Computed values

MgCN2 (I-4m2) was studied in r²SCAN-L, where its volume equals 14 A^3/atom.
Within PBEsol, TaSn (#65) is found to have a DOS within ~0.4 eV of EF of 0.539 states/eV per atom and a largest normal-mode wavenumber at the simulation cell's Brillouin-zone center of 212.0 cm⁻¹.
NaAgCdGeO4 (#82) was studied in PBEsol, where its C13 equals 69.79 GPa, its C33 equals 110.6 GPa, its C44 equals 10.85 GPa, its isotropic Poisson ratio (VRH) equals 0.412, its polycrystalline longitudinal sound velocity equals 4.452 km/s and its speed of sound (shear waves, polycrystal) equals 1.722 km/s.
Ca2BiBr (#166) ([0001] axis strained uniaxially by +2%) was studied in LDA, where its strain energy equals 1.156 meV atom⁻¹ and its stress along the uniaxial loading direction (positive for tension) equals 0.619 GPa.
Ge2SiC (#160) was studied in HSE06, where its DOS within ~0.4 eV of EF equals 0.054 states/eV per atom.
Ba3CaS4 (Cmmm) was studied in PBEsol, where its bulk modulus B0 equals 49 GPa.
Within PBEsol, ZrGe4SiN8 (#160) is found to have a conduction-band effective mass of 0.28 m_0.
Within r2SCAN, Nb2VRh (#123) (+3% (001) biaxial strain) is found to have a lattice constant a of 3.250 Å, a unit cell dimension c of 6.144 Å, a D_calc of 8.689 g cm⁻³, a mean nearest-neighbour distance of 2.754 Å, a d_min(V–first shell) of 2.743 Å and a distance from vanadium to the furthest atom in its first coordination sphere of 2.743 Å.
Within M05, Na4Br3Cl (#221) is found to have a calculated band gap of 6.9 eV.
Within MACE-MPA-0+D3(BJ) (machine-learned potential), MgCdZn2SeS3 (#8) is found to have a polycrystalline shear modulus in the Voigt-Reuss-Hill approximation of 22.01 GPa, a polycrystalline Young's modulus (Hill) of 59.34 GPa, a largest normal-mode wavenumber at the simulation cell's Brillouin-zone center of 352.2 cm⁻¹, a mixing enthalpy with respect to I-42m MgCdZn2Se4 and I-42m MgCdZn2S4 of 5.450 meV atom⁻¹, an isotropic Poisson ratio (VRH) of 0.348 and a polycrystalline longitudinal sound velocity of 4.793 km/s.
Within PBEsol, Na2LiPO4 (I-42m) is found to have a hole effective mass (harmonic mean over directions) of 3.493 m_0, a polycrystalline shear modulus in the Voigt-Reuss-Hill approximation of 21.58 GPa, a polycrystalline Young's modulus (Hill) of 57.64 GPa, a C11 of 75.65 GPa and a C12 of 37.68 GPa.
SrNiP (#187) was studied in MACE-MPA-0 (machine-learned potential), where its heat of formation equals -0.9 eV atom⁻¹.